DFT results

With r²SCAN+rVV10, we obtain for SiMe2(NMe2)2 adsorbed on bare α-quartz SiO2(0001), closed by siloxane bridges (coverage 0.70 per nm², intact) a shortest nonbonded distance from adsorbate H to surface O of 2.55 Å, a largest change in Si-N bond length on adsorption of 0.022 Å and a largest change in C-N bond length on adsorption of 0.010 Å. With harmonic transition-state theory on r²SCAN+rVV10//rev-vdW-DF2, we obtain for the reaction HCOOH* → CHOH* + O* on Mo(110) precovered with 5.3 Br per nm² (1.12 nm² cell) (remark: the same calculation in rev-vdW-DF2 missed its lab check on clean surfaces' barriers; the layer rearranges into a higher form than its reference, and a lower one may exist; an adsorbed state may be short-lived; the barrier may be too high, as the path starts above the reactants' lowest state) a log10 of the backward rate constant in s⁻¹ (300 °C, per site at unit coverages) of 0.1. With RPBE ΔSCF on r²SCAN+rVV10 geometries, we obtain for an F atom (bonded to Ti; F-Ti 1.76 Å) of intact adsorbed TiF4 on bare CoSi2(111), ending in a Si-Co-Si trilayer (coverage 0.91 per nm²) (remark: its lab check passed, but had no case like this) a core-level F 1s binding energy (from the Fermi level, calibrated to one measured line) of 684.48 eV. With DFT-r2SCAN, we obtain for Ta3B2 in P4/mbm (remark: not checked against measurements) a share of the projected density of states at the Fermi level (Ta s orbitals) of 4 %, a share of the projected density of states at the Fermi level (Ta p orbitals) of 4 %, a share of the projected density of states at the Fermi level (Ta d orbitals) of 79 %, a share of the projected density of states at the Fermi level (B s orbitals) of 1 % and a share of the projected density of states at the Fermi level (B p orbitals) of 13 %. Calculations on the dissociation of cyclo[CCCH2CHCHCHCHCH]* into cyclo[CCCHCHCHCHCHCH]* and H* on the Si-terminated IrSi(011) surface (axes b < a < c) with optB88-vdW//rev-vdW-DF2 (remark: not checked against measurements) yield a reaction energy (each species adsorbed separately) of 0.72 eV. Calculations on an O atom (bonded to 2 In and 1 Zn at 1.94 to 2.10 Å) in amorphous phase of In-Ga-Zn-O with 5:1:3 cation stoichiometry (defect-free, quenched sample 4) with LAK on r²SCAN geometries (remark: such values missed their lab check; a learned potential made the glass) yield a quadrupole coupling C_Q of ¹⁷O of 3.75 MHz. Calculations on polar orthorhombic (Pca21) HfO2 with N on 1.56% of the anion sites and F on 1.56% of the anion sites (stress-free, Hf32O62NF cell) with DFT-r2SCAN (remark: not checked against measurements) yield a computed band gap (counting any defect levels) of 4.7 eV. With harmonic transition-state theory on RPBE//rev-vdW-DF2, we obtain for CH3C(CH)NCHCHNC(CH2)CH3* dissociation to CH3C(CH)NCHCHNC(CH)CH3* + H* on the NiAl(110) surface exposing both Al and Ni a log10 of the forward rate constant in s⁻¹ (200 °C) of 11.4, a log10 of the forward rate constant in s⁻¹ (300 °C) of 11.7, a log10 of the forward rate constant in s⁻¹ (400 °C) of 11.9 and a log10 of the backward rate constant in s⁻¹ (300 °C, per site at unit coverages) of 8.4. Calculations on gaseous AsO2Cl (name: chlorodioxoarsenic) with ωB97X-D3(BJ) yield a harmonic wavenumber (mode 1 of 6 in ascending order) of 229 cm-1, a harmonic wavenumber (mode 2 of 6 in ascending order) of 244 cm-1, a harmonic wavenumber (mode 3 of 6 in ascending order) of 307 cm-1, a harmonic wavenumber (mode 4 of 6 in ascending order) of 461 cm-1, a harmonic wavenumber (mode 5 of 6 in ascending order) of 998 cm-1 and a harmonic wavenumber (mode 6 of 6 in ascending order) of 1111 cm-1. With r²SCAN-D4//ωB97X-D3(BJ), we obtain for the gas-phase dissociative electron attachment e⁻ + SnCl2(NEt2) → SnCl2⁻ + NEt2 (remark: not checked against measurements) a thermochemical threshold energy at 0 K of -0.58 eV. Calculations on the reaction PH2* → PH* + H* (decomposition of an adsorbed fragment; the group's H moves to a surface C atom that is two bonds from its site) at two neighbouring top atoms (C-PH2 and bare C) on 4H-SiC(000-1) with H on all other sites (0.98 nm² cell) with transition-state theory on rev-vdW-DF2//r²SCAN+rVV10 (remark: r2SCAN+rVV10 missed its lab check on barriers) yield a log10 of the rate constant of crossing the barrier in s⁻¹ (1100 °C) of 11.5, a log10 of the rate constant of crossing the barrier in s⁻¹ (1350 °C) of 11.7 and a log10 of the rate constant of crossing the barrier in s⁻¹ (1600 °C) of 11.9. Calculations on a Si atom (in a molecule with no bond to the surface; bonded to 3 H and Si; one of 2 alike) of intact adsorbed Si2H6 on bare amorphous InGaZnO4 substrate (coverage 0.86 per nm²) with r²SCAN on r²SCAN+rVV10 geometries (remark: one small patch, and a learned potential made the glass; at best metastable, as a reacted form is lower) yield a Bader charge of Si (ground state) of 2.04 e, a Bader charge of Si (with the core hole, counting its charge) of 0.82 e, an adsorbate's gain of Bader electrons with the core hole (which overstates the charge transfer) of 0.15 and a range of the initial-state Si 2p3/2 shifts over the like atoms (highest less lowest) of 0.17 eV. Calculations on a Zn atom (bonded to 4 O; 3.62 Å from the defect) at an O vacancy holding one H (charge +1; as H on metal; the missing O was bonded to 2 Ga and 1 Zn; nearest metals Ga at 1.8 Å, Ga at 2.1 Å, Ga at 3.2 Å, Zn at 3.4 Å and Zn at 3.4 Å) in amorphous phase of In-Ga-Zn-O with 1:1:2 cation stoichiometry with LAK on r²SCAN geometries (remark: such values missed their lab check; a learned potential made the glass; includes a lasting rearrangement of the glass) yield a quadrupole coupling C_Q of ⁶⁷Zn of -15.5 MHz. With PBEsol at r²SCAN's lattice, we obtain for the N–vacancy complex (N_Si–V_Si) in diamond cubic silicon (charge 0, Cs symmetry, local vibrational mode: the highest of 2) a harmonic wavenumber (64-site cell, one k-point) of 667 cm-1. Calculations on the reaction 2 CoCp(CO)2(g) + SiCl4(g) + 3 H2(g) → Co2Si(s) + 2 CpH(g) + 4 CO(g) + 4 HCl(g) with rev-vdW-DF2 (remark: this method missed its lab check, putting depositions too far uphill) yield an electronic reaction energy of 5.12 eV, a reaction free energy with each gas at 1 bar (200 °C) of 2.04 eV, a reaction free energy with each gas at 1 bar (300 °C) of 1.42 eV and a reaction free energy with each gas at 1 bar (400 °C) of 0.81 eV. Calculations on the reaction Cl* + H* → HCl(g) (recombinative desorption) at the two atoms of one dimer (Ge-Cl and Ge-H) on otherwise H-covered Si(001)-2×1, with its top three layers of Ge (2.36 nm² cell) with HSE06-D3(BJ)//r²SCAN+rVV10 with a ωB97M-V cluster correction (remark: not checked against measurements) yield a reaction energy (to the separated products) of 2.14 eV, a reaction energy (to the adsorbed products, before desorption) of 1.81 eV and a desorption energy of the gaseous product of 0.33 eV. With RPBE//rev-vdW-DF2, we obtain for cyclic CH(Si)CHCHCHCH adsorbed on Si-terminated NiSi2(111) (remark: the same calculation in rev-vdW-DF2 missed its lab check) a formation energy (against SiH4(g), CH4(g) and H2(g)) of 6.85 eV. With PBE0-D3(BJ)/SMD//B3LYP-D4 with 12 explicit outer waters, we obtain for the formation of the neutral complex [Cd(C4H4O6)(H2O)5] from [Cd(H2O)7]²⁺ and C4H4O6²⁻ with release of 2 H2O in aqueous solution (ligand, in any protonation state: L-tartrate) (remark: the same calculation in ωB97M-V/SMD missed its lab check; the method's mean absolute error on like measurements is 2.2 log units) a log10 of the binding constant at 25 °C of 4.9. With TASK on r²SCAN geometries, we obtain for InGaZnO4 (space group R3m) doped with 1.4×10²¹ cm⁻³ Hf on 11.1% of the In sites (crystal with Ga and Zn in separate layers, periodic array of neutral dopants, at the undoped r2SCAN lattice, site symmetry m, no spin-orbit coupling) (remark: not checked against measurements; another form is close in energy, and other methods may prefer it) a mean energy of the Hf d level in the conduction band (above the valence band edge) of 5.86 eV, a bottom of the Hf d level in the conduction band (above the valence band edge) of 5.36 eV, a top of the Hf d level in the conduction band (above the valence band edge) of 6.61 eV, a filling of the Hf d level in the conduction band of 0.0 % and a share on Hf of the Hf d level in the conduction band of 45 %. With RPBE-D3//r²SCAN+rVV10, we obtain for adsorption system of ZrCl4 on hydroxylated HfO2(001) (monoclinic phase), 7.6 bridging OH nm^-2 (coverage 0.95 per nm², intact) (remark: not checked against measurements) an adsorption energy (negative if bound) of -1.97 eV. With LAK on r²SCAN geometries, we obtain for an H atom (neighbours In at 1.98 Å (which has 4 O), In at 2.08 Å (5 O); nearest O at 2.53 and 2.58 Å) at an O vacancy holding one H (charge -1; as H on metal; the missing O was bonded to 3 In and 1 Zn; nearest metals In at 1.7 Å, In at 2.1 Å, In at 2.5 Å, In at 2.7 Å and Zn at 3.7 Å) in amorphous phase of In-Ga-Zn-O with 3:1:2 cation stoichiometry (remark: such values missed their lab check, which had only other elements; a learned potential made the glass; it may ionize in a larger cell; metals trap two of the electrons, and in HSE06 such forms are almost never as stable as charge +1) a quadrupole coupling C_Q of ²H of 0.038 MHz and a field-gradient asymmetry η of 0.14. With DFT (LDA), we obtain for the monoclinic P21/c phase of Hf0.5Zr0.5O2 with 3.12% uncompensated vacancies on the O sublattice (clamped to the polar phase's (001) plane at +2% biaxial strain, in its own lowest orientation, one quasi-random Hf16Zr16O62 cell) (remark: not checked against measurements) a computed band gap (counting any defect levels) of 0.8 eV. With HSE06 on r²SCAN geometries, we obtain for an O atom (bonded to 2 Ga and 1 Zn; 3.02 Å from the defect) at an O vacancy (charge 0; the missing O was bonded to 3 Ga; nearest metals Ga at 1.5 Å, Ga at 1.6 Å, Ga at 2.2 Å, Ga at 3.4 Å and Ga at 3.7 Å) in amorphous Ga-Zn-O with Ga:Zn = 5:1 (remark: such values missed their lab check; a learned potential made the glass) a quadrupole coupling C_Q of ¹⁷O of 4.61 MHz. Calculations on a •Si≡C3 center with F added close to the SiO2/4H-SiC{0001} interface of model 3 (0.7 Å into the 4H-SiC from interface 1, the Si face, (0001), of 4H-SiC against SiO2) with DFT-r2SCAN (remark: one site in one model; the site was built around H, so may be tight; a lower structure may be missing; not checked against measurements) yield a passivation reaction energy (negative if exothermic) exchanging atoms with F2 molecules (Fermi level at mid-gap of 4H-SiC) of -5.80 eV and a passivation reaction energy (negative if exothermic) from HF, releasing 1/2 H2 (Fermi level at mid-gap of 4H-SiC) of -2.98 eV.